First-principles data

## monoclinic SnGe₂SSe₅ (space group No. 8)
rev-vdW-DF2 results
B0: 35 GPa

## rhombohedral MgYPd₄Sn₂ (space group No. 166), (112̄0)-oriented surface, 9.2 Å slab
r²SCAN results
specific surface energy: 1.03 J/m^2

## hexagonal Mn₆Ge₂P (space group No. 189), neutral manganese-on-germanium antisite defect (Mn_Ge), 27-atom host supercell
r2SCAN+rVV10 results
density of states N(E) averaged over approximately EF ± 0.4 eV: 0.435 states/eV per atom
spin polarisation near the Fermi level: -44.25 %
net spin magnetization integrated over the cell: 58.92 Bohr magnetons
largest on-site spin moment: 3.878 Bohr magnetons

## monoclinic Fe₃CoP₄ (space group No. 6), platinum-for-cobalt substitution (Pt_Co), 1 of 4 replaced
r²SCAN results
remark: doubtful
density of states N(E) averaged over approximately EF ± 0.4 eV: 0.318 states/eV per atom
net spin magnetization integrated over the cell: 3.189 Bohr magnetons
largest on-site spin moment: 1.151 Bohr magnetons

## tetragonal Sr₄Zn (space group No. 139), gallium-for-zinc substitution (Ga_Zn), 1 of 5 replaced
HSE06 results
substitution energy E_sub: -0.50 eV

## PdSeI2 (space group P-1)
PBEsol results
remark: without LO-TO splitting
highest phonon wavenumber at q = 0 (without LO–TO splitting): 236 cm^-1

## orthorhombic ordered Mg₀.₂₅Cd₀.₂₅Zn₀.₅O (space group No. 25)
HSE06 results
calculated largest spacing between adjacent energy levels near the Fermi level: 2.327 eV
calculated HOMO-LUMO energy gap ΔEHL: 2.327 eV

## B2 PdAl, copper-for-aluminum substitution (Cu_Al), 1 of 16 replaced
r²SCAN results
unit-cell edge length a: 3.047 Å
average bond length at the dopant site (8 nearest neighbors): 2.683 Å
volumetric strain based on volume per atom: -0.471 %

## orthorhombic VW₂Fe₄Ga (space group No. 47)
r²SCAN results
remark: doubtful
magnetic moment: 0.89 Bohr magnetons per atom

## LiSr2RuO6 (space group I4/m)
PBEsol results
calculated Eg: 0.00 eV

## monoclinic Ti₈AlC₄ (space group No. 12)
PBEsol results
remark: doubtful: it relaxed to a cell whose proportions differ from the given one's by over 8%
density of states N(E) averaged over approximately EF ± 0.4 eV: 0.611 states/eV per atom

## LaZrPd2Sb2 (space group P-3m1), (11-20) surface, 9.1 Å film
HSE12 results
density of states N(E) averaged over approximately EF ± 0.2 eV: 0.393 states/eV per atom

## tetragonal Ag₃Cu₄ (space group No. 139), (100)-oriented surface, 7.1 Å slab
HSE06 results
WF: 4.05 eV

## rhombohedral Sr₈Ir₄Co₃Pt (space group No. 160)
PBEsol+DMFT results
largest long-lived d-shell local moment in the paramagnetic state: 0.956 Bohr magnetons
maximum short-time (τ = 0) d-shell moment: 1.591 Bohr magnetons
effective mass enhancement: 2.263

## Cd3S2Te (space group P63mc), (10-10) surface, 3.7 Å film
r2SCAN+rVV10 results
ionization potential: 5.31 eV

## Pt11Al5 (space group P2/m), Zn substituting for Pt (site 1 of 7), 1 in 22
r²SCAN results
substitution energy E_sub: -0.63 eV